DFT results

[PBEsol] clean Si(001)-2×1, band of the Ge-Si stretch of SiH2 bonded to Ge and Si (mixed with the rock of SiH2 bonded to Ge and Si; rock of SiH3 bonded to Si; 2 modes per cell) at the reacting site after the step Si2H6(g) → Si2H5* + H* (at neighbouring atoms of two dimers in one row (bare Si and bare Ge)), 2.4 nm² cell (remark: not checked against measurements; the product may have lower forms): IR band intensity per simulation cell (electric field along the surface normal) = 1.3 km/mol